Computed values

At the HSE06 level, oxygen incorporated on the nitrogen sublattice (next to 2 Al and 2 Ga) in Ga3Al2N2P3 (Cm, #8) (1 of 6 replaced) shows a calculated widest gap near the Fermi level of 0.675 eV and a calculated gap between filled and empty levels of 0.000 eV.
According to HSE06, iron incorporated on the zinc sublattice in kesterite-type copper zinc tin sulphide (1 of 4 replaced) has a calculated widest gap near the Fermi level of 1.407 eV, a calculated gap between filled and empty levels of 1.407 eV, a net spin moment of the cell of 4 μB and a largest spin moment on one atom of 3.527 μB.